* zinc-blende ZnSe (space group F$\bar{4}$3m, No. 216), ε = +2% along [001], all other strain components zero: PBE directional harmonic mean hole mass ⟨1/m$_h$*⟩⁻¹ 0.200 m₀, strain-induced change in total energy 2.373 meV atom⁻¹, longitudinal stress in uniaxial tension (+) or compression (−) 1.569 GPa [lab value: unstrained ZnSe (F-43m): hole mass = 0.6 m_e (density-of-states)]
* Zn$_3$S$_2$Se (space group I$\bar{4}$m2, No. 119): PBEsol directional harmonic mean hole mass ⟨1/m$_h$*⟩⁻¹ 0.320 m₀
* c-BN, (110) plane strained biaxially by -2%: GLLB-SC directional harmonic mean hole mass ⟨1/m$_h$*⟩⁻¹ 0.499 m₀
* zinc-blende CdTe (space group F$\bar{4}$3m, No. 216), +1.5% biaxial strain in (001), no Poisson relaxation: LDA directional harmonic mean hole mass ⟨1/m$_h$*⟩⁻¹ 0.109 m₀, strain-induced change in total energy 2.678 meV atom⁻¹, average in-plane normal stress (+ tensile, − compressive) 1.420 GPa [lab value: unstrained CdTe (zincblende, F-43m): hole mass = 0.66 m_e]
* tetragonal perovskite PbTiO$_3$: vdW-DF2 directional harmonic mean hole mass ⟨1/m$_h$*⟩⁻¹ 0.509 m₀
* Ga$_2$AlPSb$_2$ (space group I$\bar{4}$m2, No. 119): PBEsol directional harmonic mean hole mass ⟨1/m$_h$*⟩⁻¹ 0.111 m₀, Hill-averaged shear modulus G$_H$ 34.23 GPa, Hill Young's modulus E$_H$ 86.29 GPa, elastic stiffness c11 112.0 GPa, elastic stiffness c12 22.86 GPa
* hexagonal La$_2$O$_2$S (space group P$\bar{3}$m1, No. 164), +4.5% biaxial strain in (0001), no Poisson relaxation: PW91 directional harmonic mean hole mass ⟨1/m$_h$*⟩⁻¹ 1.922 m₀
* scheelite ZrGeO$_4$: PBEsol (remark: doubtful) directional harmonic mean hole mass ⟨1/m$_h$*⟩⁻¹ 1.429 m₀
* MgZnTe$_2$ (space group P$\bar{4}$m2, No. 115), (001) plane strained biaxially by +0.5%: PBE+D3 directional harmonic mean hole mass ⟨1/m$_h$*⟩⁻¹ 0.270 m₀, strain-induced change in total energy 0.234 meV atom⁻¹, average in-plane normal stress (+ tensile, − compressive) 0.236 GPa
* CsO (space group P6$_3$/mmc, No. 194): GLLB-SC (remark: doubtful) directional harmonic mean hole mass ⟨1/m$_h$*⟩⁻¹ 2.422 m₀
* ScGaN2 (space group R3m): PBEsol directional harmonic mean hole mass ⟨1/m$_h$*⟩⁻¹ 0.833 m₀
* rock-salt MgS, (001) plane strained biaxially by +1%: PBE directional harmonic mean hole mass ⟨1/m$_h$*⟩⁻¹ 0.499 m₀
* In$_2$AlP$_3$ (space group I$\bar{4}$m2, No. 119): r2SCAN directional harmonic mean hole mass ⟨1/m$_h$*⟩⁻¹ 0.243 m₀
* MgZn$_3$Se$_4$ (space group Cm, No. 8): PBEsol directional harmonic mean hole mass ⟨1/m$_h$*⟩⁻¹ 0.306 m₀, Hill-averaged shear modulus G$_H$ 22.88 GPa, Hill Young's modulus E$_H$ 60.87 GPa, maximum phonon frequency at Γ (simulation cell) 310.5 cm^-1, ΔH$_{mix}$ relative to ZnSe (P63mc) and MgSe (P63mc) 13.21 meV atom⁻¹, Poisson's ratio (Hill) 0.330
* GaAlSb$_2$ (space group P$\bar{4}$m2, No. 115), (001) plane strained biaxially by -1.2%: PBEsol directional harmonic mean hole mass ⟨1/m$_h$*⟩⁻¹ 0.098 m₀, Hill-averaged shear modulus G$_H$ 30.49 GPa, Hill Young's modulus E$_H$ 77.51 GPa, elastic stiffness c11 104.4 GPa, elastic stiffness c12 23.27 GPa
* ScAuSi (space group F$\bar{4}$3m, No. 216): PBEsol directional harmonic mean hole mass ⟨1/m$_h$*⟩⁻¹ 0.358 m₀